Simulation summary

| compound | system | theory | remark | stable charge state at the VBM of amorphous HfO2 [e] | stable charge state with the Fermi level at the conduction band minimum of a-HfO2 [e] |
|---|---|---|---|---|---|
| near-interfacial V_O defect containing 2 added H atoms, a-HfO2 on a-Al2O3 | within non-crystalline Al2O3, 0.1 Å from interface no. 1 | HISS | one site in one model; shallow levels aren't counted; the passivant doesn't stay bonded at the defect; the defect moves or rebonds away from this site; a nearby site is lower; a lower state of another sort isn't counted; its depth differs with its charge | 4 | 0.00 |
| O_i near the a-HfO2/a-SiO2 interface | amorphous HfO2 layer, 5.3 Å away from interface 1, bonded to 2 oxygen when the charge is +2 and to 3 hafnium when it is -2 | TASK | one site in one model; shallow levels aren't counted; the defect moves or rebonds away from this site | 2 | -2 |